Formula & Space group & Functional & Result \\
\hline
In$_{4}$YSb$_{3}$N$_{8}$ & P3m1 & revTPSS & density of states within about 0.4 eV of the Fermi level 0.160 states/eV per atom \\
Ni$_{9}$Pt$_{2}$Pd & P4/mmm & DFT (PBE) & density 11.66 g/cm³; mean distance to the nearest neighbour 2.579 Å; lattice constant a 3.651 Å; lattice constant c 10.95 Å; mean distance from the Ni site to its 12 nearest neighbours 2.582 Å \\